- C₁₃H₁₇BO₃ (space group P-1): r2SCAN+rVV10 DOS effective mass md* of the conduction band 9.4 m_e, effective density of states for electrons at T = 300 K 7.2e+20 cm⁻³, ΔE to next CB 0.06 eV, density of states effective mass of holes 19 m_e, Nv at 300 K 2.1e+21 cm⁻³, VB1–VB2 splitting 0.47 eV
- RbAu3Tl4 (space group P4/mmm): DFT (r2SCAN) ΔHf -0.15 eV per atom
- ZnRu2O6 (space group P321): DFT (r2SCAN) Zn 3d projected DOS at the Fermi level (states/eV per Zn atom) 0.017, Ru 4d projected DOS at the Fermi level (states/eV per Ru atom) 0.18, O 2p projected DOS at the Fermi level (states/eV per O atom) 0.090
- ZnAlCr₄S₈ (space group F-43m): r2SCAN + SOC orbital moment μL of Cr for spins parallel to the a axis -0.019 Bohr magnetons
- Mg2Rh2Ge3 (space group C2/m): DFT (r2SCAN) shortest Rh–Ge bond length 2.46 Å, shortest Mg–Rh bond length 2.69 Å
- MgAu₂In (space group Pmmn): DFT (r2SCAN) shortest Mg–Au bond length 2.87 Å, shortest Au–In bond length 2.90 Å
- Ti2TaAg (space group P4/mmm): DFT (r2SCAN) ΔHf 0.03 eV per atom
- Rb₂PuCl₅ (space group Pnma): r2SCAN+rVV10 VB1–VB2 splitting in the spin channel of the VBM 0.00 eV, splitting between the highest spin-up and highest spin-down valence states 2.10 eV
- PaHCl₆ (space group P-1): r2SCAN+rVV10 number of electrons in occupied 6d states per Pa atom 2.5, number of electrons in occupied 5f states per Pa atom 1.6, centre of gravity of the occupied Pa 5f states with respect to the top of the valence band -0.98 eV, number of electrons in occupied 1s states per H atom 0.5, centre of gravity of the occupied H 1s states with respect to the top of the valence band -5.41 eV, number of electrons in occupied 3p states per Cl atom 5.2
- ScCrNbO₆ (space group P-31c): r2SCAN+U Cr local moment 1.72 Bohr magnetons
- ZrRh₂Pd (space group P4/mmm): DFT (r2SCAN) imaginary part of the dielectric constant due to interband transitions at 0.5 eV 24, imaginary part of the dielectric constant due to interband transitions at 0.75 eV 39, imaginary part of the dielectric constant due to interband transitions at 1 eV 36, imaginary part of the dielectric constant due to interband transitions at 1.25 eV 33, imaginary part of the dielectric constant due to interband transitions at 1.5 eV 23, imaginary part of the dielectric constant due to interband transitions at 2 eV 17
- SbICl₄ (space group P1): r2SCAN+rVV10 VB1–VB2 splitting 0.38 eV